Calculations on (Ba, Hf) co-substituted perovskite SrTiO3 (4 Ba on Sr sites and 4 Hf on Ti sites per 8 formula units) (one quasi-random cell, stress-free, space group Cc, pseudocubic axes a ≤ b ≤ c) with DFT-LDA (remark: the same calculation in PBEsol on the r2SCAN+rVV10 structure missed its lab check) yield an optical dielectric constant along the a axis of 5.25, an ion-clamped dielectric constant along b of 5.23 and an ε∞ along c of 5.23.